aqueous conversion of [Cu(C2O4)2]³⁻ (distorted T-shaped, singlet, ligand bound by 3 carboxyl O) to [Cu(C2O4)2]³⁻ (tetrahedral, singlet, ligand bound by 4 carboxyl O), ligand, in any protonation state: oxalate | r2SCAN-D4/SMD//B3LYP-D4 with no outer waters (remark: not checked against measurements) | ΔG°(25 °C) 1.5 kJ/mol
aqueous conversion of [CeCl(H2O)7]²⁺ (square antiprismatic, doublet) to [CeCl(H2O)6]²⁺ (pentagonal bipyramidal, doublet), balanced with H2O(l) | ωB97M-V/SMD//B3LYP-D4 with 12 explicit outer waters and a learned potential's vibrations (remark: not checked against measurements; unsure by about 10 kJ/mol) | ΔG°(25 °C) 12.0 kJ/mol
aqueous conversion of [TiOF2(OH)2]²⁻ (distorted square pyramidal, singlet) to [TiF2(OH)4]²⁻ (octahedral, singlet), balanced with H2O(l) | PBE0-D3(BJ)/SMD//B3LYP-D4 with no outer waters (remark: not checked against measurements) | ΔG°(25 °C) 23.0 kJ/mol
aqueous conversion of [Pb(C3H4N2)(H2O)3]²⁺ (distorted seesaw, singlet, ligand bound by 1 ring N, protonated at ring N) to [Pb(C3H4N2)(H2O)2]²⁺ (trigonal pyramidal, singlet, ligand bound by 1 ring N, protonated at ring N), balanced by liquid water; ligand, in any protonation state: imidazole | r2SCAN-D4/SMD//B3LYP-D4 with no outer waters (remark: not checked against measurements) | ΔG°(25 °C) 7.0 kJ/mol
the aqueous conversion of [Sn(H2O)5]²⁺ (roughly square pyramidal, singlet) to [Sn(H2O)6]²⁺ (pentagonal pyramidal, singlet), balanced by liquid water | LC-ωPBE-D3(BJ)/SMD//B3LYP-D4 with no outer waters (remark: not checked against measurements) | ΔG°(25 °C) 10.0 kJ/mol
aqueous conversion of [TaF4(OH)2]⁻ (octahedral, singlet) to [TaOF4(H2O)]⁻ (octahedral, singlet), balanced with H2O(l) | ωB97M-V/SMD//B3LYP-D4 with 12 explicit outer waters and a learned potential's vibrations (remark: not checked against measurements; unsure by about 10 kJ/mol) | ΔG°(25 °C) 13.0 kJ/mol
conversion of singlet octahedral [CdF(H2O)5]⁺ to singlet trigonal bipyramidal [CdF(H2O)4]⁺ in aqueous solution, balanced with H2O(l) | ωB97M-V/SMD//B3LYP-D4 with no outer waters (remark: not checked against measurements) | ΔG°(25 °C) 5.7 kJ/mol
aqueous conversion of [HfCl(OH)2(H2O)4]⁺ (pentagonal bipyramidal, singlet) to [HfCl(OH)2(H2O)3]⁺ (octahedral, singlet), balanced with H2O(l) | r2SCAN-D4/SMD//B3LYP-D4 with no outer waters (remark: not checked against measurements) | ΔG°(25 °C) -9.1 kJ/mol
aqueous conversion of [Ti(OH)4(H2O)2] (distorted octahedral, singlet) to [Ti(OH)4] (tetrahedral, singlet), balanced with H2O(l) | PBE0-D3(BJ)/SMD//B3LYP-D4 with no outer waters (remark: not checked against measurements) | ΔG°(25 °C) -31.7 kJ/mol
aqueous conversion of [FeCl3(H2O)3] (distorted octahedral, sextet) to [FeCl3(H2O)] (tetrahedral, sextet), balanced with H2O(l) | ωB97M-V/SMD//B3LYP-D4 with no outer waters (remark: not checked against measurements) | ΔG°(25 °C) 12.1 kJ/mol
the aqueous conversion of [MoO2(C3H3O4)2(H2O)] (distorted octahedral, singlet, ligand bound by 3 carboxyl O, protonated at carboxyl O ×2) to [MoO2(C3H3O4)2] (octahedral, singlet, ligand bound by 4 carboxyl O, protonated at carboxyl O ×2), balanced by liquid water; ligand, in any protonation state: malonate | r2SCAN-D4/SMD//B3LYP-D4 with no outer waters (remark: not checked against measurements) | ΔG°(25 °C) -5.6 kJ/mol
aqueous conversion of [Al(C10H12N2O8)]⁻ (distorted octahedral, singlet, ligand bound by 2 amine N and 4 carboxyl O) to [Al(C10H12N2O8)(H2O)]⁻ (octahedral, singlet, ligand bound by 2 amine N and 3 carboxyl O), balanced by liquid water; ligand, in any protonation state: ethylenediaminetetraacetate | PBE0-D3(BJ)/SMD//B3LYP-D4 with no outer waters (remark: not checked against measurements) | ΔG°(25 °C) 19.4 kJ/mol
aqueous conversion of [Zn(C3H5O3)(H2O)5]⁺ (octahedral, singlet, ligand bound by 1 carboxyl O, protonated at alcohol O) to [Zn(C3H5O3)(H2O)4]⁺ (octahedral, singlet, ligand bound by 1 alcohol OH and 1 carboxyl O, protonated at coordinated alcohol O), balanced by liquid water; ligand, in any protonation state: L-lactate | ωB97M-V/SMD//B3LYP-D4 with 12 explicit outer waters and a learned potential's vibrations (remark: not checked against measurements; unsure by about 10 kJ/mol) | ΔG°(25 °C) 3.0 kJ/mol
the aqueous conversion of [Ag(CN)(H2O)2] (distorted T-shaped, singlet, ligand bound by 1 C) to [Ag(CN)(H2O)] (linear, singlet, ligand bound by 1 C), balanced by liquid water; ligand, in any protonation state: cyanide | PBE0-D3(BJ)/SMD//B3LYP-D4 with no outer waters (remark: not checked against measurements) | ΔG°(25 °C) -7.1 kJ/mol
aqueous conversion of [FeF3(OH)(H2O)2]⁻ (distorted octahedral, sextet) to [FeF3(OH)(H2O)]⁻ (trigonal bipyramidal, sextet), balanced with H2O(l) | LC-ωPBE-D3(BJ)/SMD//B3LYP-D4 with no outer waters (remark: not checked against measurements) | ΔG°(25 °C) -15.1 kJ/mol
the aqueous conversion of [NbO(C4H4O6)(OH)2]⁻ (distorted octahedral, singlet, ligand bound by 1 alcohol OH and 2 carboxyl O, protonated at alcohol O and coordinated alcohol O) to [NbO(C4H4O6)(OH)2]⁻ (octahedral, singlet, ligand bound by 1 alcohol O and 2 carboxyl O, protonated at alcohol O and carboxyl O), ligand, in any protonation state: L-tartrate | ωB97M-V/SMD//B3LYP-D4 with no outer waters (remark: not checked against measurements) | ΔG°(25 °C) 0.0 kJ/mol
the aqueous conversion of [Zr(C3H2O4)(OH)3(H2O)]⁻ (distorted octahedral, singlet, ligand bound by 2 carboxyl O) to [Zr(C3H2O4)(OH)3]⁻ (trigonal bipyramidal, singlet, ligand bound by 2 carboxyl O), balanced by liquid water; ligand, in any protonation state: malonate | LC-ωPBE-D3(BJ)/SMD//B3LYP-D4 with no outer waters (remark: not checked against measurements) | ΔG°(25 °C) 11.9 kJ/mol
aqueous conversion of [Co(NH3)(OH)(H2O)4]⁺ (octahedral, quartet) to [Co(NH3)(OH)(H2O)3]⁺ (trigonal bipyramidal, quartet), balanced with H2O(l) | ωB97M-V/SMD//B3LYP-D4 with no outer waters (remark: not checked against measurements; a structure keeps a stray imaginary mode) | ΔG°(25 °C) 3.9 kJ/mol
aqueous conversion of [MoO2F3(H2O)]⁻ (distorted octahedral, singlet) to [MoO2F3]⁻ (trigonal bipyramidal, singlet), balanced with H2O(l) | ωB97M-V/SMD//B3LYP-D4 with no outer waters (remark: not checked against measurements) | ΔG°(25 °C) -5.1 kJ/mol
aqueous conversion of [Hf(C2F3O2)(OH)3(H2O)3] (capped octahedral, singlet, ligand bound by 1 carboxyl O) to [Hf(C2F3O2)(OH)3(H2O)2] (octahedral, singlet, ligand bound by 1 carboxyl O), balanced by liquid water; ligand, in any protonation state: trifluoroacetate | ωB97M-V/SMD//B3LYP-D4 with 12 explicit outer waters and a learned potential's vibrations (remark: not checked against measurements; unsure by about 10 kJ/mol) | ΔG°(25 °C) 2.0 kJ/mol
aqueous conversion of [As(C2H4NO2)(OH)5]⁻ (octahedral, singlet, ligand bound by 1 amine N) to [AsO2(C2H4NO2)(OH)]⁻ (tetrahedral, singlet, ligand bound by 1 amine N), balanced by liquid water; ligand, in any protonation state: glycinate | ωB97M-V/SMD//B3LYP-D4 with 12 explicit outer waters and a learned potential's vibrations (remark: not checked against measurements; unsure by about 10 kJ/mol) | ΔG°(25 °C) 1.0 kJ/mol
aqueous conversion of [Co(H3SiO4)2(H2O)4] (octahedral, quartet, ligand bound by 2 O, protonated at O ×6) to [Co(H3SiO4)2(H2O)2] (tetrahedral, quartet, ligand bound by 2 O, protonated at O ×6), balanced by liquid water; ligand, in any protonation state: silicate | r2SCAN-D4/SMD//B3LYP-D4 with no outer waters (remark: not checked against measurements) | ΔG°(25 °C) 6.9 kJ/mol
aqueous conversion of [InCl3(H2O)3] (distorted octahedral, singlet) to [InCl3(H2O)] (tetrahedral, singlet), balanced with H2O(l) | LC-ωPBE-D3(BJ)/SMD//B3LYP-D4 with no outer waters (remark: not checked against measurements) | ΔG°(25 °C) 4.3 kJ/mol
aqueous conversion of [Cu(C3H3NS)(H2O)5]²⁺ (octahedral, doublet, ligand bound by 1 ring N) to [Cu(C3H3NS)(H2O)4]²⁺ (square pyramidal, doublet, ligand bound by 1 ring N), balanced by liquid water; ligand, in any protonation state: thiazole | ωB97M-V/SMD//B3LYP-D4 with no outer waters (remark: not checked against measurements) | ΔG°(25 °C) 2.0 kJ/mol
conversion of singlet octahedral [SnF(OH)4(H2O)]⁻ to singlet trigonal bipyramidal [SnF(OH)4]⁻ in aqueous solution, balanced with H2O(l) | LC-ωPBE-D3(BJ)/SMD//B3LYP-D4 with no outer waters (remark: not checked against measurements) | ΔG°(25 °C) -6.7 kJ/mol
the aqueous conversion of [CuO(H2O)4]⁺ (square pyramidal, triplet) to [Cu(OH)2(H2O)3]⁺ (square pyramidal, singlet), balanced by liquid water | LC-ωPBE-D3(BJ)/SMD//B3LYP-D4 with no outer waters (remark: not checked against measurements) | ΔG°(25 °C) 15.9 kJ/mol
aqueous conversion of [NbO(O2)2(OH)]²⁻ (roughly pentagonal pyramidal, singlet, ligand bound by 4 O) to [Nb(O2)2(OH)3]²⁻ (pentagonal bipyramidal, singlet, ligand bound by 4 O), balanced by liquid water; ligand, in any protonation state: peroxide | PBE0-D3(BJ)/SMD//B3LYP-D4 with no outer waters (remark: not checked against measurements) | ΔG°(25 °C) 30.5 kJ/mol
the aqueous conversion of [In(OH)2(H2O)4]⁺ (octahedral, singlet) to [In(OH)2(H2O)5]⁺ (pentagonal bipyramidal, singlet), balanced by liquid water | PBE0-D3(BJ)/SMD//B3LYP-D4 with no outer waters (remark: not checked against measurements) | ΔG°(25 °C) 17.9 kJ/mol
aqueous conversion of [Fe(C6H6O7)(H2O)4]⁺ (octahedral, sextet, ligand bound by 1 alcohol O and 1 carboxyl O, protonated at carboxyl O ×2) to [Fe(C6H6O7)(H2O)3]⁺ (octahedral, sextet, ligand bound by 1 alcohol O and 2 carboxyl O, protonated at carboxyl O ×2), balanced by liquid water; ligand, in any protonation state: citrate | LC-ωPBE-D3(BJ)/SMD//B3LYP-D4 with no outer waters (remark: not checked against measurements) | ΔG°(25 °C) -3.8 kJ/mol
the aqueous conversion of [Cu(OH)3(H2O)] (square planar, singlet) to [CuO(OH)(H2O)3] (square pyramidal, triplet), balanced by liquid water | LC-ωPBE-D3(BJ)/SMD//B3LYP-D4 with no outer waters (remark: not checked against measurements) | ΔG°(25 °C) 33.9 kJ/mol
aqueous conversion of [In(C4H5O6)(H2O)5]²⁺ (octahedral, singlet, ligand bound by 1 carboxyl O, protonated at alcohol O ×2 and carboxyl O) to [In(C4H5O6)(H2O)6]²⁺ (capped trigonal prismatic, singlet, ligand bound by 1 carboxyl O, protonated at alcohol O ×2 and carboxyl O), balanced by liquid water; ligand, in any protonation state: L-tartrate | PBE0-D3(BJ)/SMD//B3LYP-D4 with no outer waters (remark: not checked against measurements) | ΔG°(25 °C) 14.4 kJ/mol
the aqueous conversion of [Cu(C7H3NO4)(H2O)]⁻ (distorted T-shaped, singlet, ligand bound by 1 carboxyl O and 1 ring N) to [Cu(C7H3NO4)(H2O)]⁻ (square planar, singlet, ligand bound by 2 carboxyl O and 1 ring N), ligand, in any protonation state: dipicolinate | PBE0-D3(BJ)/SMD//B3LYP-D4 with no outer waters (remark: not checked against measurements) | ΔG°(25 °C) -2.4 kJ/mol